crystal, symmetry, case, method, remark, ionization potential [eV]
ThCrS3, Pnma, "(001) surface, 8.8 Å film", HISS, not the ground state, 5.00
AgZn2GaS4, -, "(100) film, about 11 Å thick ({110} on the underlying tetragonal axes), with Se for the outermost S", HISS+SOC, -, 6.74
(1 0 0) In₄GaAsSb₄ surface, I4̄m2, 4.5-Å-thick slab, vdW-DF-cx, -, 4.70
(0 0 1) MgZnSi₂O₆ surface, C2/c, 7.4-Å-thick slab, HISS, -, 7.99
(0 1 0) Hg₃Zn₂SeTe₄ surface, Imm2, 8.9-Å-thick slab, DFT-LDA, -, 5.10
Ca2MnI6, R-3, "sheet, 2 layers", DFT-LDA, -, 6.10
(0 1 0) BeZnS₂ surface, Pmc2₁, 18.8-Å-thick slab, mTASK, -, 6.22
VPt₃S₄Se₄, Pm, "atomically thin sheet, thickness of 2 layers", HSE06+D3, doubtful, 6.07
ZnPSeS2, -, "neutral Se-on-S antisite in a sheet, 30-atom cell", SCAN, -, 6.01
HfSSe, -, atomically thin sheet, DFT-LDA, -, 6.03
NiV2F12, P-1, "sheet, 1 layer", HISS, -, 10.81
In₂SeS, P6₃mc, "atomically thin sheet, thickness of 2 layers", HISS, -, 6.61
(1 1 0) SrPbSe₂ surface, P4/mmm, 9.2-Å-thick slab, GGA-PBEsol, -, 4.29
BaCrO₄ (barium chromate), I4₁/amd, "(1 1 0) face, 5.6-Å-thick slab", SCAN+rVV10, -, 7.08
La₂PbI₂, P3̄m1, "atomically thin sheet, 1-layer", HSE06+D3(BJ), -, 4.60
(1 1 0) TiVO₄ surface, Pmc2₁, 10.4-Å-thick slab, GGA-PBEsol, -, 5.27
(0 0 1) orthorhombic CsO₄I surface, -, 7.2-Å-thick slab, GGA-PBEsol, -, 7.36
PaCl4, I41/amd, "(001) surface, 9.4 Å film", HSE, -, 6.04
HfSnS4, -, sheet, TASK, -, 7.25
ZnWO₄ (zinc tungstate), P2₁/c, "(0 0 1) face, 7.7-Å-thick slab", vdW-DF3-opt1, -, 7.31
Ba2OHI, -, "(100) film, about 12 Å thick (on the ordered crystal's own axes), with Sr for the outermost Ba", sX-LDA, -, 5.56
La2Ni2AsP, P-6m2, "(11-20) surface, 6.1 Å film", GGA-PBEsol, -, 3.46
MnBr₂ (manganese(II) bromide), P6₃mc, "atomically thin sheet, 1-layer", EV93, -, 5.71
(1 1 0) SrSiAs₂ surface, I4̄2d, 5.0-Å-thick slab, GGA-PBEsol, -, 4.43